Calculated properties

## tetragonal Mg2Au (space group I4/mcm, No. 140), (110) surface plane
r²SCAN results
surface energy per unit area: 0.9 J/m^2

## rhombohedral LuZrN2 (space group R-3m, No. 166)
r²SCAN results
ρ_calc: 9.74 g cm⁻³
ΔE vs. competing phases: -1 meV per atom
cohesive energy Ec: 6.92 eV atom⁻¹
density of states at the Fermi level: 0.24 per eV per atom

## tetragonal MgZnTe2 (space group I-42d, No. 122), temperature: 300
r²SCAN+rVV10 results
r2SCAN BTE lattice thermal conductivity along c at 300 K: 11.84 W/m·K

## tetradymite-type Sb2Te2S, temperature: 600, bands: hse06, carriers: electrons, doping: 19
r²SCAN's bands fitted to HSE06's (with spin-orbit coupling) results
band gap used in the calculation (HSE06 with spin-orbit coupling): 0.36 eV